## a-InGaZnO4 obtained at a quenching rate of 270 K ps⁻¹, O atom (bonded to 2 In, 1 Ga and 1 Zn; 3.44 Å from the defect) at interstitial H (charge -1; as a hydroxyl; nearest metals Ga at 2.4 Å, In at 2.6 Å, In at 2.6 Å, Zn at 3.0 Å and Ga at 3.2 Å)
r²SCAN results
remark: such values missed their lab check; a learned potential made the glass; it may ionize in a larger cell; metals trap two of the electrons, and in HSE06 such forms are almost never as stable as charge +1; includes a lasting rearrangement of the glass
C_Q (e²qQ/h) of ¹⁷O: 3.06 MHz
EFG asymmetry parameter η: 0.88